Calculated properties

Within PBE0@PBE, the (10-10) surface of YF3 (space group P-3m1) (13.6 Å film) is found to have an electron affinity of 1.0 eV. Within PBE0@PBE, a sheet of ordered Hf₀.₇₅Zr₀.₂₅S₂ (space group P3̄m1, No. 164) (1 layer) is found to have an electron affinity of 4.5 eV. A sheet of BiSbTe₃ (space group P2/m, No. 10) (2 layers) was studied in vdW-DF-cx, where its electron affinity equals 4.5 eV. The (11-20) surface of Na2Li2TeSe (space group R3m) (11.8 Å film) was studied in DFT-PBEsol, where its electron affinity equals 2.4 eV. Within PBE+D3(BJ), a sheet of ordered WS₁.₅Se₀.₅ (space group Pmn2₁, No. 31) (2 layers) (remark: doubtful) is found to have an electron affinity of 4.3 eV. Within vdW-DF-cx, a sheet of ZrMo₂O₈ (space group P3̄m1, No. 164) (1 layer) is found to have an electron affinity of 5.6 eV. A sheet of ZrSn₃Se₈ (space group P3̄m1, No. 164) (1 layer) was studied in DFT (LDA), where its electron affinity equals 6.0 eV. The (010) surface plane of Ge₃STe₂ (space group Cm, No. 8) (4.0 Å film) was studied in DFT-PBE, where its electron affinity equals 3.8 eV.